Simulation summary

Compound; Space group; Case; Method; Remark; Result
Au2BaIn2 (302); Pnma; -; r²SCAN; -; surface energy per unit area 0.7 J/m2
AlInN2; Pna21; copper interstitial defect; a hydrogen-like model (on r2SCAN's band mass); a hydrogen-like estimate; donor ionization energy ΔED from the conduction band edge 0.03 eV
Mg2In2S5; P-3m1; -; r2SCAN+rVV10; -; volume per atom 22 Å^3/atom
monoclinic Ag2Mo2O7; P21/c; (001) surface; r²SCAN; -; surface energy per unit area 0.4 J/m2
Ge3SbTe5Tl; Cm; -; r2SCAN+rVV10; -; volume per atom 30 Å^3/atom
AgZnGaTe3; Cm; Zn on Ag's site; a hydrogen-like model (on r2SCAN+rVV10's band mass); a hydrogen-like estimate; "EC − ED (DD-RSH-CAM) 0.01 eV; distance of the deepest charge transition level from the closer band edge, calculated with DD-RSH-CAM 0.01 eV"
perovskite bismuth indate; Pna21; -; r2SCAN, of the electrons alone, at long wavelengths; -; "birefringence Δn 0.091; refractive index (RI) 2.335"
AlLuPd; P-62m; -; r²SCAN; -; "crystal density 9.03 g/cm^3; E_hull (compound itself excluded from the hull) 17 meV atom⁻¹; atomization energy per atom 4.91 eV per atom; density of states at the Fermi level 0.57 per eV per atom"
HfN5Ti5 (010); C2/m; -; r²SCAN; -; r²SCAN ΔE_ads(F) -2.30 eV
CsCuO; Cmcm; neutral oxygen vacancy; r²SCAN; -; net magnetic moment of the vacancy supercell relative to the pristine supercell 0.00 μ_B
BiAl7C32N16H32Br24; C2; -; HSE06; -; calculated Eg^SOC 2.78 eV
Mg5Sr; Pmma; -; r²SCAN; -; compression modulus 28 GPa